1. SrCaNi2Sn2Ge4 in Aem2, superlattice period 2 + 2: r2SCAN mean distance from Ca to its 17 nearest neighbours 3.401 Å